DFT results

Compound & Functional & Remark & Result \\
\hline
Pm-3m HoMg(111) on R-3c Al2O3(0001) & r2SCAN+rVV10 & this method failed a lab check: work of separation & work of separation 2.28 J/m² \\
I41/amd HfSiO4(100) on I-42d AgInS2(101) & r2SCAN+rVV10 & - & work of separation 0.49 J/m²; shortest distance across 2.25 Å; interface dipole -0.34 eV \\
V2B3 in contact with CdSe (0001) & r2SCAN meta-GGA & - & interface energy 1.87 J/m² \\
ScSi on Ga2AsSb(001) & r2SCAN meta-GGA & - & interface energy -0.73 J/m² \\
a-Ge0.8Ga0.2O1.9 gate dielectric on GaN & dielectric-dependent PBE0 & a learned potential made the glass & calculated insulator gap 6.478 eV \\
WB2 in contact with GaN (0001) & r2SCAN with HSE06 band edges & this method failed its lab check & electron barrier 1.24 eV; hole barrier 1.91 eV \\
Pm-3m CsCl(110) on F-43m BAs(110) & r2SCAN+rVV10 & - & work of separation 0.25 J/m²; shortest distance across 3.62 Å; interface dipole -0.49 eV \\
HfMo2 on GaN(10-10) & r2SCAN meta-GGA & - & interface energy 0.28 J/m² \\
amorphous Sr0.7Nb0.3O1.45 on GaN & r2SCAN with hybrid band edges & a learned potential made the glass; this method failed a lab check: barrier for electrons & electron barrier 1.413 eV \\
R-3m Sb2Te3 (0001)/P-62m CaP (10-10) interface & r2SCAN+rVV10 & - & work of separation 0.71 J/m²; shortest distance across 3.06 Å; interface dipole 1.30 eV \\
ErS in contact with CdS (0001) & r2SCAN meta-GGA & - & interface energy -1.27 J/m² \\
Pmc21 AlInN2(100) [wurtzite (11-20)] on Cm InGa3N4(010) [wurtzite (11-20)] & r2SCAN+rVV10 with HSE06 band edges & - & valence offset (film less substrate) -0.31 eV; conduction offset (film less substrate) 0.02 eV \\
P21/c La2SiO5 (100) with a R-3m Sb (0001) overlayer & r2SCAN+rVV10 with HSE06 band edges & this method failed a lab check: a barrier's change between two metals on one substrate & electron barrier 3.66 eV; hole barrier 2.58 eV \\
Pmc21 ScAlN2 (010) [wurtzite (10-10)] with a P63/mmc C (0001) overlayer & r2SCAN+rVV10 with HSE06 band edges & this method failed a lab check: a barrier's change between two metals on one substrate & electron barrier 3.39 eV; hole barrier 0.82 eV \\
P63/mmc BN (0001)/P4/nmm LaSF (001) interface & r2SCAN+rVV10 & - & work of separation 0.31 J/m²; shortest distance across 3.44 Å; interface dipole -0.34 eV \\
P42/nmc ZrO2(100) on Fm-3m Mg2Ge(110) & r2SCAN+rVV10 & - & work of separation 1.59 J/m²; shortest distance across 1.92 Å; interface dipole -1.77 eV \\
C2/c Nb2O5 (100)/Pnma LaBO3 (011) interface & r2SCAN+rVV10 & - & work of separation 1.00 J/m²; shortest distance across 2.11 Å; interface dipole 1.49 eV \\
F-43m InSb (110)/Pnma Mg2SiO4 (010) interface & r2SCAN+rVV10 & - & work of separation 0.82 J/m²; shortest distance across 2.12 Å; interface dipole 0.41 eV \\
Rh(111) on AlN(11−20) (wurtzite structure) & r2SCAN+rVV10 & this method failed its lab check & work of separation 2.48 J/m²; work of adhesion (at most twice the metal's surface energy) 2.48 J/m²; contact angle 94 degrees \\
Cm ScAl3N4 (010) [wurtzite (11-20)]/P21/m ZrS3 (001) interface & r2SCAN+rVV10 & - & work of separation 0.39 J/m²; shortest distance across 2.76 Å; interface dipole 0.06 eV \\
Fm-3m NaBr (100)/Fm-3m Mg2Sn (111) & r2SCAN+rVV10 with HSE06 band edges & - & valence offset (film less substrate) -4.54 eV; conduction offset (film less substrate) 0.76 eV \\
Fdd2 Sr3P4(110) on Fm-3m MgS(100) & r2SCAN+rVV10 & - & work of separation 0.45 J/m²; shortest distance across 2.61 Å; interface dipole -0.08 eV \\
a-Si0.9La0.1O1.67N0.19 gate dielectric on GaN & r2SCAN meta-GGA & a learned potential made the glass & insulator density 2.701 g/cm³; insulator's optical permittivity 2.438 \\
Ru2Si in contact with CdZnTe2 (001) & r2SCAN with HSE06 band edges & this method failed a lab check: a barrier's change between two contacts on one III–V crystal; this method failed a lab check: a barrier's change between two nitrides or other such compounds on Si or Ge & electron barrier 0.73 eV; hole barrier 0.75 eV \\
I-43d Cu15Si4(100) on I41/amd Mg2NF(001) & r2SCAN+rVV10 & - & shortest distance across 1.84 Å; interface dipole 2.19 eV \\
P21/c La2SiO5 (010)/P42/mnm SnO2 (100) interface & r2SCAN+rVV10 & - & work of separation 0.75 J/m²; shortest distance across 2.06 Å; interface dipole -1.02 eV \\
Ga (010) on NbSi2 (0001) & r2SCAN+rVV10 & - & work of separation 2.35 J/m²; work of adhesion (at most twice the metal's surface energy) 2.35 J/m²; spacing 2.18 Å \\
Pt (001) on LiNbO3 (11−20) & r2SCAN+rVV10 & this method failed a lab check: a work of adhesion's change between two substrates & work of separation 1.13 J/m²; work of adhesion (at most twice the metal's surface energy) 1.13 J/m²; contact angle 123 degrees \\
2D heterostructure PtSeS/MoTeS & r2SCAN+rVV10 & - & binding energy 16.25 meV/Å²; spacing 3.29 Å; interface dipole -0.022 eV \\
Fm-3m Pd(100) on Ia-3d Y3Al5O12(100) & r2SCAN+rVV10 & this method failed a lab check: work of separation & work of separation 1.35 J/m² \\
ScSi in contact with Si (111), with interfacial Au & r2SCAN meta-GGA & - & interface energy 0.77 J/m² \\
crystalline WC deposited on a-HfSiO4 & r2SCAN meta-GGA & a learned potential made the glass; this method failed its lab check & effective work function 4.484 eV \\